DFT results

| compound | case | method | remark | result |
|---|---|---|---|---|
| interstitial H near the interface of SiO2 on Si(001) under 1.5% biaxial tension | z = 5.5 Å into a-SiO2 (z = 0 at interface 1), nearest bonded atoms 1 O at q = +1 and 1 Si at q = -1 | DFT (r2SCAN) | one site in one model; the same calculation in HSE06 missed its lab check | transition level above valence band of Si (+1/-1) 0.48 eV |
| interstitial H near the Si(001)/Si3N4 interface | Δz = 0.3 Å into Si from interface 2, 1 N bonded in the +1 state, 1 Si in the -1 state | DFT (r2SCAN) | one site in one model; the same calculation in HSE06 missed its lab check | transition level above valence band of Si (+1/-1) 0.27 eV |
| missing O atom near the interface of a Si4O5N2 film on Si(001) | 1.3 Å from interface 2 in a-Si4O5N2, coordinated by 2 Si | DFT (r2SCAN) | one site in one model; one charge is only metastable; the same calculation in HSE06 missed its lab check | transition level above valence band of Si (+2/+1) -0.37 eV; transition level above valence band of Si (+2/0) -1.08 eV; transition level above valence band of Si (+1/0) -1.79 eV |
| interstitial H near the interface of HfO2/SiO2 on Si(110) | 2.7 Å into the amorphous SiO2 from interface 3, the second interface of SiO2 with HfO2, bonded to 1 O at charge +1, bonded to 1 Hf at charge -1 | TASK | one site in one model; one charge is only metastable; its depth differs with its charge; the same calculation in HSE06 missed its lab check | transition level above valence band of Si (+1/0) 1.71 eV; transition level above valence band of Si (0/-1) -0.33 eV |